r²SCAN molecular dynamics run on I-substituted H:Si(100)-(2×1) (6.8 I/nm² replacing H, originally one H per dimer atom), recoil ejection of I from the surface, 3.732 eV primary knock-on atom I in the topmost position, 1 I–Si bond to the slab, directed along the normal toward vacuum, 1.18 nm² cell, 0 K, one simulation finished: normal component of the I kinetic energy after 23.62 fs = 3.03 eV, normal component of the I kinetic energy after 47.47 fs = 2.15 eV, normal component of the I kinetic energy after 79.26 fs = 1.27 eV, normal component of the I kinetic energy after 122.98 fs = 0.71 eV, normal component of the I kinetic energy after 174.65 fs = 0.53 eV